Formula	Space group	Case	Theory	Result
GaN (gallium(III) nitride)	-	As–Ga complex (As(N)–Ga(i)), net charge +3 e	r²SCAN	Ga Bader charge (one atom, 1.2 Å from the defect center) 1.40 e; 2-atom average of the Ga net atomic charge (Bader) at 2.1 Å from the defect center 1.40 e; 2-atom average of the N net atomic charge (Bader) at 2.4 Å from the defect center -1.63 e; 2-atom average of the N net atomic charge (Bader) at 2.7 Å from the defect center -1.59 e; Ga Bader charge (one atom, 2.7 Å from the defect center) 1.57 e; Ga QTAIM charge (single atom, 3.0 Å from the defect centre, lower-valued of 2 site types there) 1.46 e
beta-gallia	C2/m	C–H complex (C(O)–H(i)), charge +1, on the O site with 3 Ga at 1.84 to 1.94 Å, atom: Ga with 5 O at 1.95 to 2.23 Å and 1 C at 1.98 Å, 2.0 Å from the defect	r²SCAN	ground-state Bader charge of Ga 1.82 e; change in Ga Bader charge relative to the perfect crystal -0.18 e